Calculated properties

formula	symmetry	case	theory	remark	result
Mn3NbTi2	#123	neutral Nb-site vacancy, 24-site supercell	DFT-r2SCAN	doubtful	near-Fermi-level density of states (DOS, window half-width ≈ 0.4 eV) 0.884 states/eV per atom; spin polarization P close to the Fermi level -50.24 %; net spin magnetic moment per cell 14.03 μ_B; largest atomic spin magnetic moment 2.685 μ_B
D019 Co3Mo	-	Fe substituting for Mo, on 1 of 6 sublattice sites	DFT-r2SCAN	-	near-Fermi-level density of states (DOS, window half-width ≈ 0.4 eV) 0.702 states/eV per atom; spin polarization P close to the Fermi level -15.91 %; net spin magnetic moment per cell 14.13 μ_B; largest atomic spin magnetic moment 3.024 μ_B
AlTiSr2O6	#225	neutral Ti-site vacancy, 40-site supercell	DFT-r2SCAN	-	near-Fermi-level density of states (DOS, window half-width ≈ 0.4 eV) 0.742 states/eV per atom
Ni7Zr4Ge6	#229	Ga substituting for Ge, on 1 of 12 sublattice sites	HSE12s	-	near-Fermi-level density of states (DOS, window half-width ≈ 0.4 eV) 0.608 states/eV per atom